Calculated properties

r2SCAN gives the (010) facet of CoCuSi2 (cobalt copper silicide) (Pmc21) (16.9 Å film) a mean density of states in a window of roughly ±0.2 eV centred on EF of 0.397 states/eV per atom.
LDA gives a (110)-oriented B2 NiAl surface (12.0 Å film) a mean NN distance of 2.424 Å, a slab thickness d between the centres of the outermost atoms of 10.21 Å and a shortest interatomic distance of 2.365 Å.